Q: What does vdW-DF2 give for a neutral Cd-on-Pb antisite (site 2 of 2) in Pb3Cd2S5 (C2/m) (30-atom cell, from the pure elements) (remark: doubtful: it includes the strain energy of another functional's geometry)?
A: The formation energy is -0.2 eV.